First-principles data

formula & space group & system & experimental value & theory & remark & result \\
\hline
Ni3PtCo3 & R3m, #160 & -2% uniaxial strain along [0001] & - & EAM (force field) & - & ΔE vs. the undeformed cell 3.431 meV per atom; axial stress under uniaxial loading (tensile positive) -4.772 GPa \\
Ba2SrPbO & P4/mmm & +3.6% biaxial strain in the (001) plane & - & PBE & without LO-TO splitting & maximum zone-center phonon frequency (no LO-TO splitting) 199 cm^-1 \\
hafnium zirconate & Pc, #7 & +0.5% biaxial strain in the (010) plane & - & vdW-DF2 & - & calculated energy gap 3.72 eV \\
GaIn2PAs2 & P3m1, #156 & - & - & PBE & - & a-axis length 4.218 Å; lattice parameter c 10.35 Å; mass density 4.997 g/cm³; average nearest-neighbor distance ⟨dNN⟩ 2.529 Å \\
WTaN2 & P3m1, #156 & +2% uniaxial strain along [0001] & - & PBE & - & density of electronic states g(E) within roughly 0.2 eV on either side of the Fermi level 0.823 states/eV per atom; average Fermi velocity 2.512 10⁵ m/s; ΔE vs. the undeformed cell 4.804 meV per atom; axial stress under uniaxial loading (tensile positive) 6.013 GPa \\
ZnHgCd2Te4 & P3m1, #156 & P3m1 order with 40% unlike pairs & - & SevenNet-l3i5 (machine-learned potential) & - & energy relative to the P3m1 ordering with 20% unlike pairs -0.308 meV per atom \\
SiSe2 & P-3m1 & - & - & r2SCAN+D3(BJ) & - & relative total energy (Ibam phase taken as zero) 96.24 meV per atom \\
Sn2Cu3Ag3 & Amm2, #38 & +0.8% biaxial strain in the (001) plane & - & PBEsol & - & density of electronic states g(E) within roughly 0.2 eV on either side of the Fermi level 0.268 states/eV per atom; avg. in-plane stress (+ = tension) 1.006 GPa \\
trigonal tellurium & P3_121, #152 & +1.5% biaxial strain in the (10-10) plane & - & MS2 & - & lowest Γ-point phonon frequency excluding acoustic modes (imaginary reported as negative) 83.06 cm^-1 \\
Cd5SeTe4 & R3m, #160 & +0.8% biaxial strain in the (0001) plane & - & PBEsol & - & cell volume per atom 33.3 Å3/atom \\
NbTaO5 & P2/m, #10 & - & - & PBEsol & - & ΔEf -2.78 eV per atom \\
B4 zinc monoxide & - & at 8 GPa & ZnO (P63mc) at ambient pressure: band gap 3.4 eV (0 K) & HSE06@PBE & - & calculated lowest direct bandgap 2.691 eV \\